DFT results

At the PBEsol ΔSCF on r2SCAN+rVV10 geometries level, a surface Hf atom (bonded to 4 O and 2 F, and to F of the adsorbate; 3.2 Å below the adsorbate-free surface's top heavy atom) beside intact adsorbed SiF4 on amorphous HfO2 with 6.7 F per nm² (coverage 0.84 per nm²) (remark: its lab check passed, but had no case like this; one small patch, and a learned potential made the glass; the surface is metastable, as it has a lower form; its calibration, in a metal, may not carry over; a bond of the surface opens; less sure for a transition metal in a compound) shows a core-level Hf 4f7/2 binding energy (from the vacuum level of the adsorbate-free surface, calibrated to one measured line) of 22.50 eV.